## Na2SO4 in No. 227
DFT-PBE results
calculated E_gap: 4.38 eV

## Ti3Bi in Pm-3n
DFT-PBE results
crystal density: 7.81 g/cm^3
signed distance to the hull of all other phases (positive above): -11 meV/atom
crystal binding energy relative to isolated atoms: 4.71 eV/atom
Fermi-level density of states: 2.03 per eV per atom

## CsFe(CN)3 in No. 160
DFT (r2SCAN) results
average volume per atom: 15.6 A^3/atom

## CuCdBS3 in No. 20
HSEsol results
average volume per atom: 16.9 A^3/atom

## NaNiH3 in No. 221
DFT-PBE results
formation energy from the elements: -0.16 eV/atom

## Y3Zn3N5 in R3m
DD-r2SCANH with spin-orbit coupling results
calculated E_gap: 1.72 eV

## RbLiSi2O5 in P21
evGW0 results
calculated E_gap: 8.73 eV

## K3Li2Be6F17 in No. 146
r2SCAN+rVV10 results
calculated E_gap: 6.77 eV

## TlLu(SO4)2 in No. 164
DFT (r2SCAN) results
crystal density: 4.72 g/cm^3
signed distance to the hull of all other phases (positive above): 8 meV/atom
crystal binding energy relative to isolated atoms: 4.95 eV/atom

## Cl4O3 in No. 2
r2SCAN+D4 results
average volume per atom: 21.3 A^3/atom

## Li2TeCl6 in No. 162
DFT (r2SCAN) results
crystal density: 2.90 g/cm^3
signed distance to the hull of all other phases (positive above): 59 meV/atom
crystal binding energy relative to isolated atoms: 2.74 eV/atom

## TlCaHfF7 in No. 63
hybrid DFT (HSE06) results
calculated Eg (direct): 6.87 eV
crystal density: 5.54 g/cm^3
signed distance to the hull of all other phases (positive above): -10 meV/atom

## tetragonal ZrO2
an optimally tuned hybrid with spin-orbit coupling results
calculated E_gap: 6.17 eV
experiment: band gap = 5.8 eV (tetragonal)

## ScZrNb in I4mm
DFT-PBEsol results
average volume per atom: 20.6 A^3/atom

## Pd2OCl2 in No. 141
DFT-PBE results
calculated Eg (direct): 0.85 eV

## Ga2HfTe4 in R-3m
DFT (r2SCAN) results
calculated E_gap: 0.19 eV

## ScCmO3 in Pnma
DFT (r2SCAN) results
average volume per atom: 12.8 A^3/atom

## MnVO4 in Imma
r2SCAN+U results
average volume per atom: 10.6 A^3/atom

## YPtAs in P63/mmc
DFT-PBE results
average volume per atom: 20.6 A^3/atom

## Sr2InIrO6 in No. 14
DFT (r2SCAN) results
average volume per atom: 13.1 A^3/atom

## Li3Ga in Fm-3m
DFT-PBE results
crystal density: 2.35 g/cm^3
crystal binding energy relative to isolated atoms: 2.08 eV/atom
Fermi-level density of states: 0.39 per eV per atom

## BaHfCl6 in Fddd
DFT-PBE results
net spin moment: 0.00 μB per atom

## TiNiGe in No. 186
DFT (r2SCAN) results
crystal density: 6.84 g/cm^3
signed distance to the hull of all other phases (positive above): 42 meV/atom
crystal binding energy relative to isolated atoms: 5.11 eV/atom
experiment: TiNiGe (NiTiSi type, Pnma): density = 7.11 g/cm³ (293 K, X-ray density, X-ray diffraction)

## Rb2SbBrCl4 in No. 107
DD-RSH-CAM with spin-orbit coupling results
calculated DD-RSH-CAM minimum direct gap minus fundamental gap: 0.32 eV

## CaIrAs in No. 63
DFT (r2SCAN) results
crystal density: 8.97 g/cm^3
signed distance to the hull of all other phases (positive above): 30 meV/atom
crystal binding energy relative to isolated atoms: 4.88 eV/atom
Fermi-level density of states: 0.28 per eV per atom

## Pt2NiSi in Fmmm
DFT (r2SCAN) results
formation energy from the elements: -0.51 eV/atom

## HgCr2S4 in Fd-3m
DFT-PBE results
formation energy from the elements: -0.58 eV/atom

## Re3B in No. 63
DFT-PBE results
crystal density: 18.88 g/cm^3
signed distance to the hull of all other phases (positive above): -22 meV/atom
crystal binding energy relative to isolated atoms: 7.65 eV/atom
Fermi-level density of states: 0.58 per eV per atom
experiment: density = 19.4 g/cm³

## LuBiO4 in No. 166
DFT-PBE results
crystal density: 9.79 g/cm^3
signed distance to the hull of all other phases (positive above): 97 meV/atom
crystal binding energy relative to isolated atoms: 5.07 eV/atom
Fermi-level density of states: 0.01 per eV per atom

## ThTc2Si2 in No. 139
DFT-PBE results
average volume per atom: 17.9 A^3/atom

## HfWIr2Si2 in No. 11
DFT (r2SCAN) results
net spin moment: 0.05 μB per atom

## BaF2 in No. 129
PBE0 results
calculated Eg (direct): 9.25 eV
crystal density: 5.28 g/cm^3
signed distance to the hull of all other phases (positive above): 77 meV/atom
experiment: BaF2 (Fm-3m): density = 4.887 g/cm³; BaF2 (fluorite, Fm-3m): smallest direct gap = 11.0 eV (single crystal, Γ15-Γ1 interband transition, above exciton peak, reflection spectra)